We ran r²SCAN+D4 on Li4BiS2Br3 [R-3m] and found that its ρ is 4.32 g cm⁻³ and its signed distance to the hull of all other phases (positive above) is 3 meV per atom.
We ran r²SCAN on PaNiSi [I41md] and found that its ρ is 10.00 g cm⁻³, its cohesive energy per atom is 5.95 eV atom⁻¹ and its N(E_F) is 0.92 per eV per atom.
We ran r²SCAN+rVV10 on Cs3Fe2Cl9 [P-3m1] and found that its magnetic moment per atom is 0.00 μB/atom.
We ran r²SCAN on CaMn2 [P63/mmc] and found that its magnetic moment per atom is 0.00 μB/atom.
When CoO(OH) [R3m] is calculated with GGA-PBEsol, the magnetic moment per atom is 0.00 μB/atom.
We ran GGA-PBE on Sr2CrTaO6 [I4/m] and found that its formation energy from the elements is -2.81 eV atom⁻¹.
We ran r²SCAN on KFe3SiO7 [P312] and found that its magnetic moment per atom is 0.00 μB/atom.
We ran r²SCAN+U on Na7Mn2Cl9F2 [Immm] and found that its magnetic moment per atom is 0.00 μB/atom.
When GdPdTl [P-62m] is calculated with r²SCAN, the G-modulus is 30 GPa and the Young modulus is 82 GPa.
When ThNi8Si4B [I4/mcm] is calculated with r²SCAN, the magnetic moment per atom is 0.00 μB/atom.
When Cs2ThF6 [Fm-3m] is calculated with r²SCAN+rVV10, the cell volume per atom is 22.7 Å^3/atom.
When TlAgOF2 [Pnma] is calculated with GGA-PBE, the formation energy from the elements is -1.08 eV atom⁻¹.
When wurtz-stannite AgCd2GaS4 is calculated with HSE, the calculated VBM–CBM gap is 2.22 eV. Experimentally, it has an optical gap of 2.15 eV (orthorhombic, 300 K).
We ran r²SCAN on GdNiIr4 [Cmmm] and found that its cell volume per atom is 16.4 Å^3/atom.
When FrMnF3 [P63/mmc] is calculated with r²SCAN+U, the maximum on-site magnetic moment is 4.24 μB, the spontaneous magnetization is 0.00 T and the energy gain of the FM state over the most stable alternative spin configuration is -23 meV per magnetic atom.
We ran r²SCAN+rVV10 on In2AlAs3 [I-4m2] and found that its formation energy from the elements is -0.43 eV atom⁻¹.
When LiLaPtPb [F-43m] is calculated with GGA-PBE, the cell volume per atom is 22.1 Å^3/atom.
We ran r²SCAN on LaAu2Si2 [I4/mmm] and found that its formation energy from the elements is -0.69 eV atom⁻¹.
When CsTaWO6 [Ima2] (temperature: 1200) is calculated with PET-MAD, by heating in classical dynamics, the temperature of the first symmetry change of the time-averaged structure in molecular dynamics with a universal interatomic potential is 712 K.
We ran GGA-PBE on ErPdTl [P-62m] and found that its formation energy from the elements is -0.64 eV atom⁻¹.
We ran r²SCAN+U on CuV2O6 [P21/c] and found that its magnetic moment per atom is 0.00 μB/atom.
When K2CoO3 [Cmcm] is calculated with r²SCAN+rVV10, the cell volume per atom is 17.6 Å^3/atom.
When CsLiMn2As2 [P4/nmm] is calculated with r²SCAN+rVV10, the ρ is 4.81 g cm⁻³, the signed distance to the hull of all other phases (positive above) is 6 meV per atom and the cohesive energy per atom is 3.25 eV atom⁻¹.
When Cs2GaIO6 [P-3m1] is calculated with r²SCAN+rVV10, the formation energy from the elements is -1.34 eV atom⁻¹.